First-principles data

1. CaMo(BO3)2 (C2/c): r2SCAN+U magnitude of the Mo quadrupole coupling constant 7.31 MHz, max. NQR freq. (Mo) 1.96 MHz, main component V_zz of the EFG tensor at B 2.73 ×10²¹ V/m², η of the EFG at B 0.06, magnitude of the B quadrupole coupling constant 2.68 MHz, max. NQR freq. (B) 1.34 MHz
2. monoclinic Rb2GeO3 (P21/c): r2SCAN shifted to the HSE06 gap threshold energy for direct absorption of 1 per micrometer 5.14 eV, calculated offset of the absorption onset above the band gap 0.34 eV, threshold energy for direct absorption of 10 per micrometer 6.04 eV, α at 589 nm (direct transitions only) 0.00 per μm, limiting efficiency of a 0.5-micrometre-thick solar cell based on the direct absorption spectrum 0.0 %